Simulation summary

AgCuZnSiSe4 (space group I-4); DFT (PBEsol); ΔHf: -0.34 eV/atom
PbHgTe₂ (space group #123); DFT (PBEsol); ΔHf: -0.03 eV/atom
NaBiSTe (space group #160); RPA@r²SCAN (remark: doubtful: it includes the strain energy of another functional's geometry); ΔHf: -0.78 eV/atom
Ta₃NbW₂Ru₂ (space group #25); optB88-vdW (remark: doubtful: it includes the strain energy of another functional's geometry); ΔHf: -0.25 eV/atom
La₂Pd₄Sn₃Si (space group #115); optB86b-vdW (remark: doubtful: it includes the strain energy of another functional's geometry); ΔHf: -0.81 eV/atom
Sr₄PBiS (space group #107); vdW-DF-cx; ΔHf: -1.32 eV/atom
Mn2Ga2Si (space group P-3m1), spins ferromagnetic; mBEEF (remark: doubtful: it includes the strain energy of another functional's geometry); ΔHf: -0.10 eV/atom
Hf₅Ir₄Pd (space group #123); DFT (PBEsol); ΔHf: -0.85 eV/atom
MgScAlHfO₆ (space group #146); r2SCAN meta-GGA; ΔHf: -3.53 eV/atom
Ca₂Ir₃Pb (space group #166); vdW-DF-cx (remark: doubtful: it includes the strain energy of another functional's geometry); ΔHf: -0.22 eV/atom
Hg₂Cd₂S₃Te (space group #99); HSE06 hybrid DFT (remark: doubtful: it includes the strain energy of another functional's geometry); ΔHf: -0.28 eV/atom
NbTi₂SSe₅ (space group #156); r²SCAN+rVV10; ΔHf: -1.24 eV/atom